Simulation summary

With r2SCAN meta-GGA, we obtain for C3Cr2Ta2 in No. 2 a lattice constant a of 3.019 Å, a lattice constant b of 5.147 Å and a lattice constant c of 5.381 Å. With r2SCAN meta-GGA, we obtain for a titanium dopant on a zirconium site in CaP4Y2Zr in No. 10 (1 in every 4 substituted) a lattice constant a of 6.788 Å, a lattice constant b of 3.941 Å, a lattice constant c of 6.880 Å, a mean distance from the doped site to its 6 nearest neighbours of 2.650 Å and a change in volume per atom of -0.969 %. Calculations on a gold dopant on a cadmium site (site 1 of 4) in Cd4Mg3S6Se in No. 8 (1 in every 8 substituted) with r2SCAN meta-GGA yield a lattice constant a of 13.65 Å, a lattice constant b of 4.103 Å, a lattice constant c of 12.24 Å, a mean distance from the doped site to its 4 nearest neighbours of 2.596 Å and a change in volume per atom of -0.917 %. With r2SCAN+SOC, we obtain for C3La5Se3Y in No. 8 (remark: doubtful: it includes the strain energy of another functional's geometry) an energy of formation of -1.28 eV per atom. With r2SCAN meta-GGA, we obtain for a cadmium dopant on a gallium site (site 1 of 2) in ordered Sc0.2In0.4Ga0.4N in No. 160 (1 in every 6 substituted) a lattice constant a of 3.410 Å, a lattice constant c of 41.55 Å, a mean distance from the doped site to its 4 nearest neighbours of 2.261 Å and a change in volume per atom of 2.073 %. Calculations on the (10-10) Co3SiU2 surface in No. 194 (8.7 Å slab) with rVV10 (remark: doubtful: it includes the strain energy of another functional's geometry) yield a surface energy of 2.34 J/m². With DFT-LDA, we obtain for a neutral H interstitial in Ti2Ge in P4/nmm (24-atom cell, Ti-rich) (remark: doubtful: it includes the strain energy of another functional's geometry) a defect formation energy of -1.05 eV. With HSE06 hybrid DFT, we obtain for AlAs2InORb2 in No. 1 a volume of 26.2 Å³ per atom. With HSE06 hybrid DFT, we obtain for the (110) ordered Sr2.5Ca0.5Zn2 surface in No. 123 (8.2 Å slab) a theoretical band gap of 0.00 eV. Calculations on AlCrF6 in No. 148 with DFT-LDA yield a largest spin moment on one atom of 2.942 μB. With r2SCAN meta-GGA, we obtain for V2W5 in C2/m a density of states within about 0.2 eV of the Fermi level of 0.417 states/eV per atom. Calculations on As substituting for Te in stannite Cu2HgSiTe4 in I-42m (1 in 16) with PET-OMat-S (machine-learned potential) yield a substitution energy of 0.37 eV.